Calculations on Ca2FeRu3Si2P2 (space group C2) with PBEsol yield a density of electronic states g(E) within roughly 0.4 eV on either side of the Fermi level of 0.536 states/eV per atom.

With vdW-DF2, we obtain for GeSb4Se7 (space group P-3m1) a computed VBM–CBM gap of 0.3 eV.

With revTPSS, we obtain for MgHg2Be2Te5 (space group I-4m2) (remark: doubtful: it includes the strain energy of another functional's geometry) a ΔHf of -0.3 eV per atom.

Calculations on ordered In₀.₇₅Ga₀.₂₅As₀.₇₅Sb₀.₂₅ (space group Cm, No. 8) with r2SCAN yield a ΔHf of -0.3 eV per atom.